At the PBEsol on r²SCAN+rVV10 geometries level, a free-standing Hf0.5Zr0.5O2 slab (parent phase: polar orthorhombic Pca21, orientation: (101), cation layers: 8) (polar direction c, Hf/Zr/Hf/Zr plane sequence, each surface loses 1 O per 37 Å² cell and gains 2 Cl per O lost) (remark: not checked against measurements) shows an energy of the parent bulk crystal relative to the bulk monoclinic (P21/c) phase of 55.2 meV per cation.